Computed values

Crystal  Symmetry  Case  Functional  Remark  Conduction-band effective mass [m_0]
Cs3MnBr5  I4/mcm  -  r2SCAN  doubtful  6.52
orthorhombic Ba$_4$SrZr$_5$O$_{15}$  Cmmm  +0.75% biaxial strain in the (001) plane  PBE  -  0.52
MoWS$_4$  -  atomically thin sheet, +4.5% uniaxial strain in its plane, at right angles to a shortest lattice vector  PW91  -  0.36
Sr3Zr2HfO9  P-3m1  -  PBE  -  0.51
monoclinic MgSiO$_3$  Cm  at 5 GPa  r2SCAN  -  0.41
MgCdGe2O6  R3  -  LDA  -  0.27
monoclinic ScGaAl$_2$N$_4$  Pm  +3% biaxial strain in the (010) plane  r2SCAN  -  0.32
cubic SrCaZr$_2$O$_6$  Fm$\bar{3}$m  -  PBEsol  -  0.49